CdSiN2 in P3m1 by r²SCAN -> calculated band gap 0.00 eV